Calculated properties

Formula & Symmetry & Case & Method & Remark & Result \\
\hline
Ta substituting for Al at the Σ5 (310)[001] symmetric tilt grain boundary in RhAl with the CsCl structure & - & ground-state solute position, one solute per 0.84 nm² of boundary & r²SCAN & - & shortest Ta-Rh distance from the solute 2.66 Å; shortest Ta-Al distance from the solute 3.01 Å; Voronoi volume of the Ta solute 15.9 Å³ \\
amorphous Ga2O3 & - & O atom (of a hydroxyl; neighbours Ga at 1.87 Å (which has 4 O), Ga at 1.96 Å (5 O); H at 0.986 Å; 0.99 Å from the defect) at interstitial H (charge -1; as a hydroxyl; nearest metals Ga at 2.5 Å, Ga at 2.5 Å, Ga at 2.7 Å, Ga at 2.9 Å and Ga at 3.1 Å) & r²SCAN & not checked against measurements; a learned potential made the glass; metals trap two of the electrons; without the cell's charged background, about 0.2 eV higher per unit of positive charge; with the core hole its sign may differ & initial-state O 1s binding-energy shift (relative to its element's mean in the defect-free film) 0.91 eV; initial-state O 1s binding-energy shift (relative to the same atom without the defect) 1.45 eV \\
MgF2 & P42/mnm & rutile-type, pulled along [100] with all other stress components at zero & r²SCAN & not checked against measurements & engineering tensile strain at the peak stress 27.5 % \\
amorphous Al2O3 on β-Ga2O3(-201) & - & Al atom (bonded to 4 O at 1.73 to 1.78 Å; 2.2 Å from the defect's centre; 2.9 Å into the amorphous Al2O3 from the interface) at an O vacancy (charge +2; 1.0 Å into the amorphous Al2O3 from the interface) in a stack & PBEsol ΔSCF on HSE06 geometries & atoms' shifts narrowly missed their lab check; one small model of the interface; the glass has partly ordered; the frozen core made Al's shifts 12% off in test molecules & core-level Al 2p binding-energy shift (relative to the mean line inside the amorphous Al2O3 without the defect) 0.72 eV; initial-state part of the Al 2p shift (relative to the mean line inside the amorphous Al2O3 without the defect) 0.69 eV; final-state (screening) part of the Al 2p shift (relative to the mean line inside the amorphous Al2O3 without the defect) 0.03 eV \\
LiF(100) & - & reaction Li(en)* + F* → Li vacancy + LiF(en)(g) (en = ethylenediamine) at a top Li atom (originally bonded to 5 F), 1.18 nm² cell & RPBE//r2SCAN+rVV10 & not checked against measurements & desorption energy of the etch product 2.14 eV \\
single manganese adatom on ruthenium (0001) subjected to 1.5% in-plane biaxial compression & - & - & transition-state theory on r2SCAN+rVV10 & not checked against measurements; only a scale, as the barrier is under 3 kT & rate per path of hopping in the easiest direction (250 °C) 1.1e+11 s⁻¹; rate per path of hopping in the easiest direction (400 °C) 2.1e+11 s⁻¹ \\
Cu(100) surface, no adsorbates or surface termination groups & - & reaction N2H4 → NHNH2* + H* (dissociative adsorption), lateral cell area of 1.01 nm² & r2SCAN+rVV10 & not checked against measurements & adsorption energy before reaction (negative if bound) -1.22 eV; reaction energy (from the separated reactants to the product) -1.26 eV \\
amorphous In-Ga-Zn oxide (In:Ga:Zn = 2:3:1) & - & O atom (of a hydroxyl; neighbours Ga at 1.83 Å (which has 4 O), In at 2.15 Å (6 O); H at 1.043 Å; 1.04 Å from the defect) at interstitial H (charge -1; as a hydroxyl; nearest metals Ga at 2.4 Å, Ga at 2.5 Å, In at 2.6 Å, Ga at 2.8 Å and In at 3.2 Å) & HSE06 on r2SCAN geometries & such values missed their lab check; a learned potential made the glass; the structure isn't a minimum in HSE06; metals trap two of the electrons, and in HSE06 such forms are almost never as stable as charge +1 & quadrupole coupling C_Q of ¹⁷O 6.65 MHz; field-gradient asymmetry η 0.25 \\
amorphous In-Ga oxide (In:Ga = 2:1) & - & O atom (neighbours Ga at 1.93 Å (which has 4 O), In at 2.10 Å (6 O), In at 2.17 Å (6 O), In at 2.34 Å (7 O)), defect-free, quenched sample 4, 1 eV broadening, energy scale calibrated to ZnO's measured peak & r2SCAN with half a core hole & not checked against measurements; a learned potential made the glass & peak cross-section of the O K-edge absorption (1st of 2 peaks) 1.27 Mb; peak cross-section of the O K-edge absorption (2nd of 2 peaks) 1.31 Mb \\
N on O's site with added H near the interface of amorphous SiO2 on β-Ga2O3(-201) & - & 3.1 Å into the β-Ga2O3 from interface 1 & HSE & one site in one model; the passivant doesn't stay bonded at the defect; not checked against measurements & binding energy (positive if bound) relative to a free H atom (charge +1 before and after) 4.08 eV; binding energy (positive if bound) relative to a free H atom (Fermi level at the VBM of β-Ga2O3) 5.26 eV \\
5-fold site on the GaF3(01-12) surface & - & ligand transfer F* + AlCl3 → Cl* + AlFCl2, which hands Cl to a top Ga atom (originally bonded to 5 F), A = 2.01 nm² per surface cell & r2SCAN+rVV10 & the ligand ends on another atom & zero-point correction to the reaction energy (from the separated reactants to the separated products) 0.00 eV \\
a 6-atom Zn cluster on monolayer h-BN & - & unreacted with the surface & RPA@PBEsol//r2SCAN+rVV10 & a larger cell may hold a lower, longer shape; not checked against measurements; its convergence wasn't tested & energy of the heaped or upright form less the flat-lying form -0.22 eV \\
C-type Y2O3 & - & defect pair of a calcium atom occupying an yttrium lattice site and a nitrogen atom occupying an oxygen lattice site (Ca_Y–N_O), charge state +2, C1 symmetry & RPBE at r2SCAN's lattice & - & bond length N-O (at the defect) 1.276 Å \\
GaAlSb2 & P-4m2 & S on Sb's site, an ordered alloy & r2SCAN+rVV10 & - & Bader charge of the S atom (defect charge +1) -1.35 e \\
first TS of aqueous H2O2-mediated Si-Si bond oxidation in the silicon model cluster Si(OH)3-SiH2SiH3 & - & 3 further explicit waters, etchant at 1 mol/L, multistep oxidation; at this point: Si-O forms and H transfer & B3LYP-D4/C-PCM & - & Si-Si distance (bond to the leaving group) 2.361 Å; magnitude of the imaginary frequency 543 cm-1; Si-O distance (forming bond) 1.971 Å; angle between the forming bond and the bond to the leaving group 84 degrees \\
single Ag adatom on 3% biaxially tensile-strained Ta(110) & - & - & RPBE & not checked against measurements & hopping diffusion barrier in the easiest direction 0.244 eV \\
initially bare GaAs(110), after adsorbing 3.0 Cl per nm² & - & reaction 1/2 Cl2(g) → Cl(surface), 1.35 nm² cell & RPBE//r2SCAN+rVV10 & r2SCAN+rVV10 missed its lab check on metals; a rebuilt layer, which a real surface needn't reach & mean reaction energy (from zero up to this coverage) -1.56 eV; mean reaction energy (from 1.5 per nm² up to this coverage) -1.85 eV \\
Nb on Mo's site beside O on Se's site in free-standing monolayer 2H-MoSe2 & - & - & r2SCAN+rVV10 & - & most stable charge with Fermi level in mid gap -1 e \\
conversion of adsorbed cod and O into adsorbed cyclo[CCH2CH2CHCHCH2CH2CH] and OH on Rh(100) & - & cod: 1,5-cyclooctadiene & harmonic transition-state theory on rev-vdW-DF2 & this method missed its lab check on barriers & log10 of the forward rate constant in s⁻¹ (200 °C, per site at unit coverages) 4.2; log10 of the forward rate constant in s⁻¹ (300 °C, per site at unit coverages) 5.7; log10 of the forward rate constant in s⁻¹ (400 °C, per site at unit coverages) 6.7; log10 of the backward rate constant in s⁻¹ (300 °C, per site at unit coverages) 2.6 \\
freestanding (101)-oriented tetragonal HfO2 (P42/nmc) thin film with a thickness of 6 cation layers & - & indexed on a 3.6 × 3.6 × 5.2 Å cell, with 2 H2O taken up on each face, doped with 1 Al for Hf and 1 interstitial H per 45 Å² cell, dopants in the second cation layer at the face with the lower vacuum level before doping & PBEsol on r2SCAN+rVV10 geometries & not checked against measurements; the doped film is only metastable; sensitive to the arrangement of H & change on doping in the vacuum-level step (face with the higher vacuum level before doping minus face with the lower vacuum level before doping) -0.15 eV \\
diamond (C) & - & defect pair of substitutional boron and interstitial carbon (B_C–C_i), charge 0, spin 1/2, about Cs symmetry, nucleus: C with 4 C at 1.44 to 1.58 Å, 2.2 Å from the atom with the most spin, mean of 2 alike & r2SCAN on HSE06 geometries & - & net spin on the atom (in its Voronoi cell) 0.048 electrons \\
amorphous multicomponent oxide with In, Ga and Zn cations in a mole ratio of 1:4:1 & - & Ga atom (bonded to 4 O; 2.98 Å from the defect) at an O vacancy holding one H (charge -1; as H on metal; the missing O was bonded to 2 Ga and 1 Zn; nearest metals Ga at 1.3 Å, Ga at 1.7 Å, Zn at 2.1 Å, Ga at 3.0 Å and Ga at 3.5 Å) & r²SCAN & such values missed their lab check; a learned potential made the glass; metals trap two of the electrons, and in HSE06 such forms are almost never as stable as charge +1 & quadrupole coupling C_Q of ⁷¹Ga -17.1 MHz; field-gradient asymmetry η 0.71 \\
gas-phase ligand exchange TaH3Cp2 + Zn(C2H5)2 → TaH2(C2H5)Cp2 + ZnH(C2H5) & - & - & ωB97X-D3(BJ) & - & reaction entropy at 298 K and 1 bar -20.5 J/(mol K); zero-point contribution to the reaction enthalpy 1.2 kJ/mol \\
bulk MnCl2 & R-3m & etch reaction MnCl2(s) + PF3(g) → MnCl2(PF3)(g) & HSE06-D3(BJ)//r2SCAN+rVV10 & only r2SCAN+rVV10 has a lab check's verdict & overall reaction energy per atom removed 2.10 eV \\
iPrOH adsorbed on hydroxylated bixbyite In2O3(111), with 3.4 bridging OH per nm² & - & molecular adsorption, coverage 0.56 nm⁻² & ωB97M-V//r2SCAN+rVV10 & not checked against measurements & adsorption energy (negative if bound) -1.28 eV \\
Si0.5Ge0.5(100)-2×1 with one H saturating the dangling bond of each dimer atom & - & etch step (*Ge)2(*SiH)Ge(OH) + H2O(g) + H2O(g) → (*Ge)(*SiH)Ge(OH)2 + *GeH + H2O(g) (H2O breaking the Ge-Ge back bond, with a second H2O as the proton's relay), 1.22 nm² slab model & HSE06-D3(BJ)//r2SCAN+rVV10 & r2SCAN+rVV10 missed its lab check on barriers; one random arrangement of the alloy & activation barrier (from the adsorbed state) 2.04 eV; transition-state energy (relative to the separated reactants) 1.13 eV; reverse barrier (from the adsorbed products) 1.08 eV \\
a 6-layer stack of WSe2 in AbA BcB CaC AbA CaC BcB stacking & - & sites lettered from the bottom, anions in capitals & rev-vdW-DF2 & not checked against measurements; sensitive to the choice of valence shells & spacing between the facing atomic planes of layers 1 and 2 (from the bottom) 3.184 Å; spacing between the facing atomic planes of layers 2 and 3 (from the bottom) 3.184 Å; spacing between the facing atomic planes of layers 3 and 4 (from the bottom) 3.184 Å; spacing between the facing atomic planes of layers 4 and 5 (from the bottom) 3.183 Å; spacing between the facing atomic planes of layers 5 and 6 (from the bottom) 3.183 Å \\
amorphous In-Ga oxide (In:Ga = 3:1) & - & In atom (bonded to 5 O; 2.49 Å from the defect) at interstitial H (charge -1; as a hydroxyl; nearest metals In at 2.5 Å, In at 2.5 Å, In at 2.6 Å, In at 2.8 Å and In at 3.2 Å) & r²SCAN & not checked against measurements; a learned potential made the glass; metals trap two of the electrons, and in HSE06 such forms are almost never as stable as charge +1; includes a lasting rearrangement of the glass; without the cell's charged background, about 0.2 eV higher per unit of positive charge; with the core hole its sign may differ & initial-state In 1s binding-energy shift (relative to its element's mean in the defect-free film) -0.12 eV; initial-state In 1s binding-energy shift (relative to the same atom without the defect) 0.14 eV \\
polar orthorhombic (Pca21) Hf0.5Zr0.5O2 with Sc on 9.38% of the cation sites and V on 9.38% of the cation sites & - & stress-free, one quasi-random Hf13Zr13Sc3V3O64 cell & DFT-LDA & not checked against measurements; uncertain, as one strain is very soft & Hill bulk modulus 167 GPa; Hill shear modulus 81 GPa \\
amorphous In-Ga-Zn oxide (In:Ga:Zn = 5:1:6) & - & Zn atom (bonded to 3 O and 1 H; to 4 O without the defect; 1.74 Å from the defect) at an O vacancy holding one H (charge +1; as H on metal; the missing O was bonded to 1 In and 2 Zn; nearest metals Zn at 1.9 Å, Zn at 2.0 Å, In at 2.3 Å, Zn at 2.8 Å and Zn at 3.1 Å) & r²SCAN & not checked against measurements; a learned potential made the glass; includes a lasting rearrangement of the glass; without the cell's charged background, about 0.2 eV higher per unit of positive charge; with the core hole its sign may differ & initial-state Zn 1s binding-energy shift (relative to its element's mean in the defect-free film) 0.76 eV; initial-state Zn 1s binding-energy shift (relative to the same atom without the defect) 0.67 eV \\
bare Pt(111) & - & ordered monolayer of the phosphonic acid C12H24F3O3P (R-PO(OH)2 → RPO3H* + ½ H2, R = 12,12,12-trifluorododecyl), 5 molecules per nm², 1 per cell & r2SCAN+rVV10 on rev-vdW-DF2 geometries & not checked against measurements; includes a rearrangement of the surface & reaction energy per molecule (from the uncoated surface and the gas, negative if favourable) -2.02 eV \\
Si(100)-(2×1):H surface (initially one H per dimer atom) with HF added at a coverage of 0.8 nm⁻² & - & recoil ejection of H from the surface, H atom 0.01 Å below the topmost atom, with 1 H-Si bond to the surface, recoil along the outward surface normal, 1.18 nm² cell, 0 K & RPBE on r2SCAN geometries & the same calculation in r2SCAN missed its lab check on differences between elements' cohesive energies & frozen-atom removal energy (to take neutral H far away with every atom frozen) 3.35 eV \\